Simulation summary

With r2SCAN+rVV10, we obtain for the ligand transfer F* + SiCl(CH3)3 → Cl* + SiF(CH3)3, which hands Cl to a top Hf atom (originally bonded to 6 F) on HfF₄ (100) surface (1.52 nm² slab cell) a chlorine-hafnium distance in the transition-state geometry, for the bond that forms of 2.46 angstrom, a silicon-fluorine distance in the transition-state geometry, for the bond that forms of 2.13 angstrom, a Si-Cl separation at the saddle point (bond broken in the reaction) of 2.68 angstrom, a F-Hf separation at the saddle point (bond broken in the reaction) of 2.00 angstrom and a lower bound on the imaginary frequency of the transition state of 176 cm⁻¹. Calculations on the ligand transfer F* + AlCl(CH3)2 → Cl* + AlF(CH3)2, which hands Cl to a top Hf atom (originally bonded to 5 F and 3 O; already with 1 Cl in place of as many F) on fluorinated m-HfO₂(1̄11) with 18.3 F/nm² (1.31 nm² slab cell) with r2SCAN+rVV10 (remark: the starting surface has a lower form; the surface is metastable, as it has a lower form) yield a chlorine-hafnium distance in the transition-state geometry, for the bond that forms of 3.30 angstrom, an aluminum-fluorine distance in the transition-state geometry, for the bond that forms of 1.98 angstrom, an Al-Cl separation at the saddle point (bond broken in the reaction) of 2.94 angstrom and a lower bound on the imaginary frequency of the transition state of 66 cm⁻¹.